Computed values

The neutral Va_O defect (2-fold site) in W₄VO₁₂ in I4/mmm (34-atom cell) was studied in HISS, where its net spin moment of the cell equals 3.51 μB and its largest spin moment on one atom equals 1.827 μB.